DFT results

We ran RPBE on H diffusion along the coincidence interface of Ir(111) with β-Si3N4(0001) (matched at 25:3 surface cells, rotated by 30°, Si3N4 strained by 3.2% and 3.2%) (remark: the same calculation in r2SCAN missed its lab check; an idealized interface; some host atoms leave their sites in the lowest form) and found that its relative energy of interstitial H, referenced to the most stable H state there is 0.00 eV.